hexagonal GaN, vacant gallium site, charge -3 | r2SCAN (remark: such values missed their lab check) | N 1s core-electron binding energy shift ΔCEBE referenced to defect-free bulk (initial-state model, mean of 3 atoms at a distance of 2.1 Å from the defect centre) -2.59 eV | initial-state shift in N 1s core-electron binding energy (ΔCEBE) from its perfect-crystal value, for a single atom 2.2 Å from the defect center -2.55 eV
low-density amorphous structure of InGaZnO4 at 4.75 grams per cubic centimetre, O atom (bonded to 2 Ga and 1 Zn; 2.95 Å from the defect) at an O vacancy holding one H (charge +1; as H on metal; the missing O was bonded to 2 Ga and 1 Zn; nearest metals Zn at 2.0 Å, Ga at 2.5 Å, Ga at 3.3 Å, In at 3.6 Å and In at 3.7 Å) | LAK on r2SCAN geometries (remark: such values missed their lab check; a learned potential made the glass; includes a lasting rearrangement of the glass) | ¹⁷O quadrupole coupling constant (C_Q) 4.28 MHz